At the r2SCAN+rVV10 level, the reaction Ge-H* + ZrCl4 → Ge-Cl* + ZrHCl3 (ligand's swap with surface hydrogen) on H-terminated Ge(100)-(2×1) with one H per dimer atom (1.28 nm² cell) shows a Ge-Cl distance at the transition state (a bond that the reaction forms) of 2.41 Å, a Zr-H distance at the transition state (a bond that the reaction forms) of 1.90 Å, a Ge-H distance at the transition state (a bond that the reaction breaks) of 2.11 Å, a Zr-Cl distance at the transition state (a bond that the reaction breaks) of 2.60 Å and a lower bound on the transition state's imaginary frequency of 57 cm-1.